{"compound": "Yb₄SiSe₃", "space_group": "P2/c", "method": "HSE06", "theoretical band gap [eV]": 0.00}
{"compound": "Cd₂Zn₃S₃Se₂", "space_group": "R3m", "system": "+2.4% uniaxial deformation along [0001]", "method": "LDA", "theoretical band gap [eV]": 0.84}
{"compound": "ZrGa2-type TiAl₂", "system": "+1.5% isotropic strain within the (100) plane", "method": "r²SCAN", "longest distance from Al to its first shell of neighbours [Å]": 2.929, "strain normal to the (100) plane [%]": -0.954}
{"compound": "CaBi₂TiO₆", "space_group": "P6̄m2", "method": "r²SCAN", "remark": "doubtful", "hole mass (harmonic mean over directions) [m_e]": 4.540}
{"compound": "C₁₄H₁₀N₄O₄", "space_group": "P1̄", "system": "-2.4% uniaxial deformation along [100]", "method": "HSE06+D3(BJ)", "theoretical smallest direct gap [eV]": 4.199}
{"compound": "Sb₂AgTe₄", "space_group": "P3m1", "method": "LDA", "density of states within about 0.2 eV of the Fermi level [states/eV per atom]": 0.477}
{"compound": "SrLi₂SiTe₄", "space_group": "I222", "method": "SOGGA", "transverse speed of sound in a polycrystal [km/s]": 1.738, "elastic Debye temperature [K]": 189.2}
{"compound": "WRu₈", "space_group": "I4/mmm", "method": "GFN1-xTB (tight binding)", "remark": "without LO-TO splitting", "highest zone-center phonon [cm-1]": 201}